Simulation summary

Q: What does LDA give for NbN (P63mc)?
A: The electronic DOS in a window of about ±0.2 eV centered on the Fermi energy is 0.297 states/eV per atom, the average Fermi velocity is 3.350 10⁵ m/s and the relative energy (rocksalt phase = 0) is 314.4 meV/atom.

Task: estimate the PBE result for TaNb2VO10 (P-4) (-3.6% biaxial strain in the (001) plane, other dimensions held).
Answer: computed direct gap E_g,dir 2.401 eV

Task: estimate the optB88-vdW result for Sc2AlGaO6 (Cm).
Answer: m_e* 0.56 m0

Task: estimate the r2SCAN+rVV10 result for α′-FeCo.
Answer: electronic DOS in a window of about ±0.2 eV centered on the Fermi energy 0.364 states/eV per atom, spin polarization P close to the Fermi level -24.25 %, polycrystalline shear modulus in the Voigt-Reuss-Hill approximation 115.3 GPa, Young's modulus E in the Hill approximation 290.7 GPa, elastic stiffness constant C11 308.1 GPa and elastic stiffness constant C12 149.2 GPa